compound  space group  method  theoretical VBM–CBM gap [eV]
Na2TlPuBr6  R3  r²SCAN+U  2.0